DFT results

La6Pb3O2 (I4/mmm) was studied in r²SCAN, where its lowest zone-center optical phonon frequency (negative if imaginary) equals 36.93 cm-1.
Within r²SCAN, SrSc2S4 (I422) is found to have a lowest zone-center optical phonon frequency (negative if imaginary) of 47.67 cm-1, a mean electronic dielectric constant ε_∞ of 4.951, a long-wavelength refractive index n_∞ averaged over polarisation directions of 2.225 and a signed birefringence (n_ε − n_ω) of 0.221.
Sc3ZnAl2 (P4/mmm) (-3% isotropic strain within the (110) plane) was studied in r²SCAN, where its lowest zone-center optical phonon frequency (negative if imaginary) equals 127.4 cm-1.
Pb3Zn2Te5 (I-4m2) (fixed Hg3Zn2Te5 cell) was studied in PET-OMat-S (machine-learned potential), where its lowest zone-center optical phonon frequency (negative if imaginary) equals -43.40 cm-1.
RbNaZnS2 (C2/c) was studied in PET-OMat-S+D3(BJ) (machine-learned potential), where its lowest zone-center optical phonon frequency (negative if imaginary) equals 38.84 cm-1.
Within MACE-MPA-0 (machine-learned potential), WHfVO6 (P2) (remark: doubtful: it relaxed to a cell whose proportions differ from the given one's by over 8%) is found to have a lowest zone-center optical phonon frequency (negative if imaginary) of 58.33 cm-1.
Within HSE, Ag2SnGeBr6 (R3) (uniaxial strain ∥ [0001]: -4.5%, transverse dimensions constant) is found to have a lowest zone-center optical phonon frequency (negative if imaginary) of 24.46 cm-1.
AuCuAl2Se4 (I-4) was studied in r²SCAN, where its lowest zone-center optical phonon frequency (negative if imaginary) equals 16.90 cm-1.